Calculated properties

Task: estimate the r2SCAN+rVV10 result for trigonal YGaBr [No. 164].
Answer: sliding energy barrier 1.32 meV/Å^2 and interlayer sliding barrier (at the harder gap if there are two) 1.32 meV/Å^2